First-principles data

1. hexagonal KCaYP2O8 (space group P64): r2SCAN formation enthalpy -3.08 eV per atom
2. In(SeO4)(OH) (space group P212121): HSE06+D3 formation enthalpy -1.09 eV per atom
3. orthorhombic Zn2Ni3Tm6 (space group Imm2): r2SCAN formation enthalpy -0.36 eV per atom
4. CuInSe2 (space group P2/m): r²SCAN+rVV10 formation enthalpy -0.45 eV per atom; vs observed: CuInSe2 (I-42d): formation enthalpy = -200 kJ/mol